DFT results

## OH-terminated α-cristobalite SiO$_{2}$(101) with 4.9 single Si-OH groups per nm², loss peak (mostly the antisymmetric N-C stretch of CH3 bonded to N) in the infrared difference spectrum (after less before, reacting groups only, field normal to the surface, 20 cm-1 line width) of the step O-Mo(NMe2)3* → O-MoH(NMe2)2* + MeN=CH2 (earlier: Mo(NMe2)4 binds at O-H and loses NMe2 as HNMe2), in-plane cell area of 1.6 nm²
r2SCAN+rVV10 results
remark: such values missed their lab check in r2SCAN+rVV10; the product may have lower forms
harmonic vibrational wavenumber ν̃: 1163 1/cm

## C-type yttria, oxygen vacancy complexed with hydrogen in an interstitial position, charge +1, C1 symmetry, local vibrational mode: the 2nd highest of 3
r2SCAN results
remark: the H fills the vacancy
ω$_{harm}$: 868 1/cm

## zinc-blende ZnSe in F$\bar{4}$3m, cubic, chlorine substituting for selenium complexed with indium substituting for zinc, charge 0, Cs symmetry, local vibrational mode: the only one
HSE06 at r2SCAN's lattice results
remark: the structure may be metastable in r2SCAN
harmonic frequency calculated in the 64-atom host supercell with one k-point: 270 1/cm

## cubic indium(III) oxide, silicon substituting for indium complexed with an oxygen interstitial, charge -1, C1 symmetry, local vibrational mode: the 3rd highest of 6 found about its light atoms, mainly a stretch of O-Si
RPBE at r2SCAN's lattice results
remark: its lab check passed, but had no case like this; further local modes may be missing
ω$_{harm}$: 871 1/cm

## hydroxylated monoclinic HfO2(-111), with 2.3 terminal OH and 2.3 bridging OH per nm², band of the torsion of OH bonded to Hf (one mode per cell) at the reacting site before the step O-H* + Ru(EtCp)(dmpd) → O-Ru(EtCp)* + Hdmpd (dmpd = 2,4-dimethylpentadienyl), 1.3 nm² cell
rev-vdW-DF2 results
remark: such values missed their lab check in r2SCAN+rVV10
harmonic vibrational wavenumber ν̃: 528 1/cm

## Ir(111) covered by a quarter monolayer of fcc-hollow O in a (2×2) structure, band of the C-H stretch of CH bonded to two C and Ru (the lower in wavenumber of 2 such; one mode per cell) at the reacting site after the step RuCp2 → C10H9Ru* + H* (RuCp2 dissociates at a C-H bond of a ring), in-plane cell area of 1.0 nm²
r2SCAN+rVV10 results
remark: such values missed their lab check in r2SCAN+rVV10; the product may have lower forms
harmonic vibrational wavenumber ν̃: 3119 1/cm
anharmonic frequency (Morse estimate): 2972 1/cm
harmonic frequency with H replaced by D: 2311 1/cm

## clean (110) surface of molybdenum, band of the symmetric stretch of H bonded to Mo and Si (mixed with the antisymmetric stretch of H bonded to Mo and Si; 2 modes per cell) at the reacting site before the step Cl* + SiH3* → SiH3Cl (earlier: SiH3Cl dissociates at its bond to Cl), in-plane cell area of 1.1 nm²
r2SCAN+rVV10 results
remark: such values missed their lab check in r2SCAN+rVV10
intensity-weighted mean harmonic frequency: 1529 1/cm
harmonic frequency with H replaced by D: 1087 1/cm

## clean alpha-Al$_{2}$O$_{3}$ (0001), band of the antisymmetric N-C stretch of CH3 bonded to N (the lower in wavenumber of 2 such; one mode per cell) at the reacting site after the step SiMe2(NMe2)2 → SiMe2(NMe2)* + NMe2*, in-plane cell area of 1.4 nm²
rev-vdW-DF2 results
remark: such values missed their lab check in r2SCAN+rVV10; other bonds also changed, which the equation doesn't show; the product may have lower forms
harmonic vibrational wavenumber ν̃: 1008 1/cm

## 4H-silicon carbide in P6$_{3}$mc, hexagonal, silicon vacancy complexed with fluorine in an interstitial position, 4H polytype, charge -3, Cs symmetry, local vibrational mode: the only one, mainly a stretch of C-F
r2SCAN results
remark: may lie within the host's longitudinal optical band
ω$_{harm}$: 1003 1/cm
harmonic frequency with ¹³C replacing one ¹²C atom 1.41 Å from the defect's F: 979 1/cm

## β-Si$_{3}$N$_{4}$(0001) with 6.0 NH$_{2}$/nm² and 6.0 NH/nm², band of the scissor of NH2 bonded to Si (the higher in wavenumber of 2 such; one mode per cell) at the reacting site after the step N-H* + N-Hf(NH2)3* → (N)2Hf(NH2)2* + NH3 (earlier: HfCl4 binds at N-H and loses Cl as HCl, then NH3 replaces the grafted group's Cl with NH2, releasing HCl (three times)), in-plane cell area of 1.5 nm²
r2SCAN+rVV10 results
remark: such values missed their lab check in r2SCAN+rVV10; the product may have lower forms
harmonic vibrational wavenumber ν̃: 1614 1/cm
harmonic frequency with H replaced by D: 1199 1/cm

## sphalerite-type cadmium telluride, arsenic substituting for tellurium complexed with phosphorus substituting for tellurium, charge +1, Cs symmetry, local vibrational mode: the highest of 4, mainly a stretch of As-P
HSE06 at r2SCAN's lattice results
harmonic frequency calculated in the 64-atom host supercell with one k-point: 369 1/cm

## bare Si(001)-2×1, gain peak (mostly the umbrella of CH3 bonded to Si) in the infrared difference spectrum (after less before, reacting groups only, field normal to the surface, 20 cm-1 line width) of the step SiH3CH3(g) → SiH2CH3* + H* (at neighbouring atoms of two dimers in one row (bare Ge and bare Ge)), in-plane cell area of 2.4 nm²
r2SCAN+rVV10 results
remark: the product may have lower forms
harmonic vibrational wavenumber ν̃: 1257 1/cm

## monoclinic zirconium dioxide in P2$_{1}$/c, monoclinic, carbon substituting for oxygen complexed with germanium substituting for zirconium, charge +2, at a 3-fold site of O, C1 symmetry, local vibrational mode: the highest of 2, mainly a stretch of O-C
PBEsol at r2SCAN's lattice results
remark: its lab check passed, but had no case like this
ω$_{harm}$: 1415 1/cm

## wurtzite GaN in P63mc, B on Ga's site next to interstitial Be, charge +2, Cs symmetry, local vibrational mode: the 11th highest of 13, in a phonon gap
r2SCAN results
remark: its lab check passed, but had no case like this
ω$_{harm}$: 391 1/cm
harmonic vibrational frequency with the defect's ¹¹B replaced by ¹⁰B: 397 1/cm

## A-type lanthana, germanium substituting for lanthanum complexed with nitrogen substituting for oxygen, charge 0, at a 4-fold site of O, C1 but nearly Cs symmetry, local vibrational mode: the 2nd highest of 2 found about its light atoms, mostly of atoms other than the defect's N
PBEsol at r2SCAN's lattice results
remark: its lab check passed, but had no case like this; may lie within the host's longitudinal optical band
ω$_{harm}$: 548 1/cm

## bare Co(0001), band of the C-C stretch of CH bonded to two C (the 2nd highest in wavenumber of 4 such; one mode per cell) at the reacting site after the step aniline → NHPh* + H* (aniline dissociates at a bond to H), 0.8 nm² cell
rev-vdW-DF2 results
remark: such values missed their lab check in r2SCAN+rVV10; the product may have lower forms
harmonic vibrational wavenumber ν̃: 1331 1/cm

## InP(110) (bare), band of the rock of CH3 bonded to Si (mixed with the antisymmetric Si-C stretch of CH3 bonded to Si; the 3rd highest in wavenumber of 4 such; 2 modes per cell) at the reacting site after the step SiMe3(NMe2) → SiMe3* + NMe2*, in-plane cell area of 1.5 nm²
r2SCAN+rVV10 results
remark: the product may have lower forms
intensity-weighted mean harmonic frequency: 754 1/cm

## molybdenite (molybdenum disulphide) in P6$_{3}$/mmc, hexagonal, nitrogen substituting for sulfur complexed with tungsten substituting for molybdenum, 2H polytype, at the measured lattice, charge -1, Cs symmetry, local vibrational mode: the 2nd highest of 4
RPBE results
ω$_{harm}$: 549 1/cm

## amorphous InGaZnO$_{4}$ slab bearing 6.9 OH per square nanometer of surface, band of the antisymmetric Mo-O stretch of O bonded to Ga and Mo (mixed with the Ga-O stretch of O bonded to Ga and Mo; one mode per cell) at the reacting site after the step O-H* + O-MoO2Cl* → (O)2MoO2* + HCl (earlier: MoO2Cl2 binds at O-H and loses Cl as HCl), in-plane cell area of 1.2 nm²
r2SCAN+rVV10 results
remark: such values missed their lab check in r2SCAN+rVV10; one small patch, and a learned potential made the glass; the product may have lower forms
harmonic vibrational wavenumber ν̃: 761 1/cm
harmonic frequency with H replaced by D: 760 1/cm

## cubic Sc2O3 in Ia-3, F on O's site next to interstitial H, charge 0, C1 symmetry, local vibrational mode: the highest of 3
r2SCAN results
ω$_{harm}$: 1398 1/cm
harmonic frequency calculated in the 80-atom host supercell with one k-point: 1422 1/cm
harmonic LVM frequency ω after D-for-H substitution at the defect: 1001 1/cm

## rutile tin dioxide in P4$_{2}$/mnm, tetragonal, indium substituting for tin complexed with nitrogen substituting for oxygen, charge +3, C1 symmetry, further mode above the host's phonon bands: the 2nd highest of 2, largest on an O with 1 In, 2 Sn and 1 O as neighbours
r2SCAN results
ω$_{harm}$: 798 1/cm

## Ru(0001), with a quarter layer of O in hcp hollows (2×2), band of the in-plane vibration of H bonded to three Ru (the higher in wavenumber of 2 such; one mode per cell) at the reacting site after the step RuCp2 → C10H9Ru* + H* (RuCp2 dissociates at a C-H bond of a ring), 1.0 nm² cell
r2SCAN+rVV10 results
remark: such values missed their lab check in r2SCAN+rVV10; the product may have lower forms
harmonic vibrational wavenumber ν̃: 921 1/cm
harmonic frequency with H replaced by D: 652 1/cm

## bare W(110), band of the N-H stretch of NH bonded to C and two W (one mode per cell) at the reacting site after the step aniline → NHPh* + H* (aniline dissociates at a bond to H), 1.1 nm² cell
rev-vdW-DF2 results
remark: such values missed their lab check in r2SCAN+rVV10; the product may have lower forms
harmonic vibrational wavenumber ν̃: 3315 1/cm

## gallium antimonide-I, antimony vacancy complexed with hydrogen in an interstitial position, charge 0, Cs symmetry, local vibrational mode: the 2nd highest of 3, a bend or wag of H across its bond to Ga
r2SCAN results
ω$_{harm}$: 482 1/cm
harmonic frequency calculated in the 64-atom host supercell with one k-point: 469 1/cm
harmonic LVM frequency ω after D-for-H substitution at the defect: 345 1/cm